Computed values

crystal	space group	case	theory	remark	result
the gas-phase dissociative ionization e⁻ + Htfac → CH3C(O)CHC(CF2)OH⁺ + F + 2 e⁻	-	parent molecule: trifluoroacetylacetone (enol)	ωB97M-V//ωB97X-D3(BJ)	-	reaction threshold energy from thermochemistry at 0 K 12.89 eV
zinc-blende BP	F-43m	F on P's site	DD-RSH-CAM	-	0–0 transition energy for electron capture starting from charge state +1 1.20 eV; relaxation energy for electron capture in charge state +1 0.11 eV; ⟨ħω⟩ (e⁻ capture, initial q = +1) 74 meV; HR factor S, lower limit (e⁻ capture, charge state +1) 1.5; classical barrier for nonradiative electron capture in the +1 charge state 2.60 eV; PL peak position for radiative electron capture by the +1 charge state 1.08 eV
bixbyite indium(III) oxide	Ia-3	germanium substituting for indium paired with silicon substituting for indium, charge +2, on the In site with 6 O at 2.13 to 2.23 Å, atom: O with 1 Si at 1.69 Å and 2 In at 2.32 to 2.47 Å, 1.7 Å from the defect	r2SCAN	-	QTAIM atomic charge of O in the ground state -1.50 e; shift in the QTAIM atomic charge of O from its value in the defect-free crystal -0.21 e
cubic aluminum antimonide	-	magnesium substituting for aluminum	DD-RSH-CAM	this method missed its lab check	highest thermodynamically stable charge state 0.00 e; lowest stable charge state q -1 e
C2 adsorbed on the Rh (111) facet	-	-	optB88-vdW//rev-vdW-DF2	the same calculation in rev-vdW-DF2 missed its lab check	formation energy referenced to gas-phase CH4 and H2 3.63 eV
a-InGaZnO (In:Ga:Zn = 5:1:3)	-	In atom (bonded to 5 O; 2.57 Å from the defect) at interstitial H (charge +1; as a hydroxyl; nearest metals Zn at 2.3 Å, In at 2.6 Å, In at 2.7 Å, In at 2.8 Å and In at 2.9 Å)	r2SCAN	not checked against measurements; a learned potential made the glass; without the cell's charged background, about 0.2 eV higher per unit of positive charge; with the core hole its sign may differ	initial-state In 1s core-level shift (CLS) from the mean In binding energy in the defect-free film -0.04 eV; defect-induced initial-state shift in the In 1s binding energy of the same atom 0.09 eV
gas-phase dissociative electron attachment e⁻ + SH(NEt2) → SH + NEt2⁻	-	-	PBE0-D3(BJ)//ωB97X-D3(BJ)	not checked against measurements	reaction threshold energy from thermochemistry at 0 K 1.83 eV
Ni(CH2CHCH2)Cp adsorbed on Ni/Si-terminated NiSi(111)	-	-	rev-vdW-DF2	-	closest Ni(ads)–Si(surf) contact 2.31 Å; closest C(ads)–Si(surf) contact 1.91 Å; longest intra-adsorbate Ni-C bond length 2.20 Å; longest carbon-carbon bond length in the adsorbate 1.50 Å
SrTiO3 perovskite (1 Ca_Ti + 1 O vacancy per 4 f.u.)	-	energetically most favorable arrangement found, stress-free monoclinic cell (Cm)	r²SCAN+rVV10	not checked against measurements; the perovskite cell is partly reconstructed	maximum displacement d_max of O from its ideal site 1.73 Å
fluorinated (-111) surface of monoclinic HfO2 with 18.3 F atoms per nm²	-	reaction Hf* + 4 F* + 3 CH3OH(g) → Hf vacancy + HfF(OCH3)3(g) + 3 HF(g) at a top Hf atom (originally bonded to already come out onto the surface, 6.3 Å from its site, and has 6 F), with surface reconstruction, 1.31 nm² surface cell	RPBE//r²SCAN+rVV10	r2SCAN+rVV10 missed its lab check on which materials etch; the surface has many rebuilt forms, and lower ones may exist; the surface is metastable, as it has a lower form	overall reaction energy per atom removed 2.52 eV
Al2O3 in non-crystalline form	-	reaction Al-O + H2O → Al-OH + H-O of one molecule with one Al-O bond, one scissile bond of 1.72 Å selected for a low-lying transition state, with 4 O around the target Al and 3 Al around the leaving O, whose other bonds are at 127° and 148° to it	r²SCAN on r²SCAN+rVV10 geometries	the same calculation in r2SCAN+rVV10 missed its lab check on reaction energies; a learned potential made the glass; other bonds change too; the search is unsure in glasses with a metal; the attacked bond doesn't fully break; includes a lasting rearrangement of the glass	energy change on reaction, starting from the free gas and the gas-free glass (negative when favoured) -0.78 eV
BN	F-43m	Fe on B's site, neutral, 5 unpaired electrons	r²SCAN + T-matrix and Boltzmann transport	this method missed its lab check; leaves out scattering by the defect's spin or reorientation	lattice thermal conductivity (LTC) with 1 × 10^17 defects/cm^3 at T = 300 K 811 W/(m·K); phononic thermal conductivity at 300 K with 1 × 10¹⁸ defects per cubic centimeter 783 W/(m·K); lattice thermal conductivity at 300 K for a defect concentration of 1 × 10¹⁹ cm⁻³ 651 W/(m·K); lattice thermal conductivity (LTC) with 1 × 10^20 defects/cm^3 at T = 300 K 347 W/(m·K); lattice thermal conductivity κL (300 K, 1e21 defects/cm³) 113 W/(m·K)